Calculated properties

[PBEsol] GeSnO4 (space group Cmmm), (010) surface, 9.8 Å film: mean distance to the nearest neighbour = 1.934 Å, distance between the film's outermost nuclei = 9.020 Å, shortest distance between two atoms = 1.846 Å